First-principles data

| compound | case | functional | F$_{restoring}$ on NH$_{2}$ at t = 7.41 fs [eV/Å] | F$_{restoring}$ on NH$_{2}$ at t = 16.19 fs [eV/Å] | F$_{restoring}$ on NH$_{2}$ at t = 28.19 fs [eV/Å] | F$_{restoring}$ on NH$_{2}$ at t = 46.19 fs [eV/Å] |
|---|---|---|---|---|---|---|
| Si(100)-(2×1), with one NH2 and one H on each dimer, and every NH2 on the same side of the row | recoil ejection of NH2 from the surface, recoil: 4.814 eV to whole NH$_{2}$, direction: outward normal, surface attachment: 1 N-Si bond, depth of group's N below highest atom: 0.61 Å, cell: 1.18 nm², temperature: 0 K, one trajectory | r²SCAN molecular dynamics | 3.51 | 2.65 | 1.12 | 0.55 |